DFT results

* HfO2(-111) (monoclinic, fluorinated surface, 18.3 F/nm²), reaction Hf* + 4 F* + 2 PMe3(g) → Hf vacancy + HfF4(PMe3)2(g) at a top Hf atom (originally bonded to 6 F; already out on the surface, 6.3 Å from its lattice site), with surface reconstruction, 1.31 nm² surface cell: r²SCAN+rVV10 (remark: not checked against measurements; the surface has many rebuilt forms, and lower ones may exist; the surface is metastable, as it has a lower form) overall ΔE per removed atom 0.82 eV
* NiCl2(10-14) with one added NiCl2 unit, reaction Ni* + 2 Cl* + HI(g) → NiClI(g) + HCl(g) at the added Ni atom (originally bonded to 4 Cl), lateral cell area of 1.44 nm²: HSE06-D3(BJ)//r²SCAN+rVV10 (remark: r2SCAN+rVV10 missed its lab check on which materials etch) overall ΔE per removed atom 1.25 eV
* (110) facet of MgF2, reaction Mg* + 2 F* + H2O(g) → Mg vacancy + MgF(OH)(g) + HF(g) at a top Mg atom (originally bonded to 5 F), lateral cell area of 1.58 nm²: HSE06-D3(BJ)//r²SCAN+rVV10 (remark: r2SCAN+rVV10 missed its lab check on which materials etch) overall ΔE per removed atom 6.60 eV
* fluorinated rutile SnO2(110) (9.3 F/nm²), reaction Sn* + 4 F* + 3 NH3(g) → Sn vacancy + SnF(NH2)3(g) + 3 HF(g) at a top Sn atom (originally bonded to 5 O and 1 F), lateral cell area of 1.29 nm²: r²SCAN+rVV10 (remark: this method missed its lab check on which materials etch; sensitive to the slab's thickness) overall ΔE per removed atom 7.43 eV
* bulk CdF2 (Fm-3m), etch reaction CdF2(s) + CH3OH(g) → CdF(OCH3)(g) + HF(g): RPBE//r²SCAN+rVV10 (remark: only r2SCAN+rVV10 has a lab check's verdict) overall ΔE per removed atom 1.92 eV
* bulk solid BaF2 (Fm-3m), etch reaction BaF2(s) + 2 HCOOH(g) → Ba(HCOO)2(g) + 2 HF(g): RPBE//r²SCAN+rVV10 (remark: only r2SCAN+rVV10 has a lab check's verdict) overall ΔE per removed atom 2.66 eV
* amorphous-state ZrF4, reaction Zr* + 4 F* + Si(CH3)3(OCH3)(g) → Zr vacancy + ZrF3(OCH3)(g) + SiF(CH3)3(g) at a top Zr atom (originally bonded to 6 F), lateral cell area of 1.39 nm²: ωB97M-V//r²SCAN+rVV10 (remark: r2SCAN+rVV10 missed its lab check on which materials etch; one site of one small amorphous model) overall ΔE per removed atom 2.81 eV
* GaF3(01-12) at its fivefold site, reaction Ga* + 3 F* + THF(g) → Ga vacancy + GaF3(THF)(g) at a top Ga atom (originally bonded to 5 F), lateral cell area of 2.01 nm²: RPBE//r²SCAN+rVV10 (remark: not checked against measurements) overall ΔE per removed atom 1.40 eV